{"compound": "quartz (silica)", "space_group": "P3_221", "system": "iridium substituting for silicon, total magnetic moment 2 μB for q = -1 and 1 μB for q = -2", "method": "r²SCAN", "remark": "such values missed their lab check", "relaxation energy (charge -1, from the geometry of charge -2) [eV]": 1.06, "Huang Rhys factor (charge -1, from the geometry of charge -2)": 33, "effective phonon energy (charge -1, along the -1/-2 configuration coordinate) [meV]": 24, "relaxation energy (charge -2, from the geometry of charge -1) [eV]": 1.16, "Huang Rhys factor (charge -2, from the geometry of charge -1)": 35, "effective phonon energy (charge -2, along the -1/-2 configuration coordinate) [meV]": 26}
{"compound": "4H-silicon carbide", "system": "boron in an interstitial position, net magnetization 0 μB (q = +3), 1 μB (q = +2), metastable geometry for q = +2", "method": "HISS", "remark": "from an extrapolated curve; such values missed their lab check", "relaxation energy (charge +2, from the geometry of charge +3) [eV]": 1.65}